Q: What does r2SCAN+rVV10 give for the 7-cation-layer rutile (P42/mnm) TiO2(101) slab in vacuum (clean slab) (remark: not checked against measurements)?
A: The surface stress along the cell's 4.58 Å edge (positive if tensile) is 0.47 N/m, the surface stress perpendicular to the cell's 4.58 Å edge (positive if tensile) is 0.31 N/m and the magnitude of the shear surface stress along the cell's 4.58 Å edge is 0.05 N/m.